clean monoclinic HfO₂(1̄11) surface, one impact of a neutral 25 eV Xe atom, incident along the normal, on a line that passes 0.80 Å from O 1.2 Å below the top and 1.59 Å from Hf 1.2 Å below the top, slab at 0 K, at the moment of the greatest force on the projectile by r2SCAN molecular dynamics (remark: one trajectory, not a mean) -> force F exerted on the projectile 25.3 eV/Å, instantaneous distance of the projectile from the nearest hafnium atom 2.10 angstrom, projectile depth below the topmost host atom (negative if above) -0.09 angstrom, Ek(projectile) 7.96 eV